Crystal & Case & Functional & Remark & Result \\
\hline
a-In-Zn-O (cation ratio In:Zn = 2:1) & O atom (bonded to 3 In; 3.55 Å from the defect) at an O vacancy holding one H (charge -1; as H on metal; the missing O was bonded to 3 In; nearest metals In at 1.7 Å, In at 1.9 Å, In at 2.2 Å, In at 3.3 Å and In at 3.7 Å) & HSE06 on r²SCAN geometries & such values missed their lab check; a learned potential made the glass; it may ionize in a larger cell; metals trap two of the electrons, and in HSE06 such forms are almost never as stable as charge +1 & ¹⁷O QCC (C_Q) 5.47 MHz \\
amorphous phase of In-Ga-Zn-O with 1:4:1 cation stoichiometry & O atom (bonded to 2 In and 2 Zn at 1.96 to 2.26 Å), defect-free, melt-quenched sample 8 & DFT (r2SCAN) & such values missed their lab check; a learned potential made the glass; the sign means little, as η is near 1 & ¹⁷O QCC (C_Q) 1.93 MHz; asymmetry parameter of the nuclear quadrupole interaction 0.93 \\
a-In-Ga-O (cation ratio In:Ga = 1:5) & O atom (bonded to 3 Ga; 2.44 Å from the defect) at an O vacancy with one H 4.1 Å away (charge +1; as H on metal; the missing O was bonded to 3 Ga; the metals nearest to the vacant site are Ga at 2.2 Å, Ga at 2.6 Å, Ga at 2.9 Å, Ga at 3.1 Å and Ga at 3.1 Å) & DFT (r2SCAN) & such values missed their lab check; a learned potential made the glass & ¹⁷O QCC (C_Q) 6.39 MHz; asymmetry parameter of the nuclear quadrupole interaction 0.43 \\
amorphous In-Ga-Zn oxide (In:Ga:Zn = 2:3:1) & O atom (bonded to 1 In and 2 Ga; 2.80 Å from the defect) at an O vacancy holding one H (charge +1; as H on metal; the missing O was bonded to 2 Ga and 1 Zn; nearest metals Ga at 1.7 Å, Zn at 2.2 Å, Ga at 2.2 Å, Zn at 2.8 Å and Ga at 3.2 Å) & LAK on r²SCAN geometries & such values missed their lab check; a learned potential made the glass; includes a lasting rearrangement of the glass; the sign means little, as η is near 1 & ¹⁷O QCC (C_Q) -3.82 MHz \\
amorphous In-Ga-Zn oxide (In:Ga:Zn = 3:2:1) & O atom (bonded to 1 In and 2 Ga; 1.97 Å from the defect) at interstitial H (charge -1; as a hydroxyl; nearest metals Ga at 2.6 Å, Ga at 2.6 Å, In at 2.6 Å, Ga at 2.6 Å and In at 2.7 Å) & DFT (r2SCAN) & such values missed their lab check; a learned potential made the glass; it may ionize in a larger cell; metals trap two of the electrons, and in HSE06 such forms are almost never as stable as charge +1; the sign means little, as η is near 1 & ¹⁷O QCC (C_Q) -4.98 MHz; asymmetry parameter of the nuclear quadrupole interaction 0.92 \\
a-In-Ga-O (cation ratio In:Ga = 1:1) & O atom (bonded to 1 In and 2 Ga at 1.80 to 2.18 Å), defect-free, melt-quenched sample 6 & HSE06 on r²SCAN geometries & such values missed their lab check; a learned potential made the glass & ¹⁷O QCC (C_Q) 5.51 MHz \\
amorphous In-Ga oxide (In:Ga = 1:2) & O atom (bonded to 3 Ga at 1.81 to 2.10 Å), defect-free, quenched sample 7 & DFT (r2SCAN) & such values missed their lab check; a learned potential made the glass & ¹⁷O QCC (C_Q) 5.59 MHz; asymmetry parameter of the nuclear quadrupole interaction 0.62 \\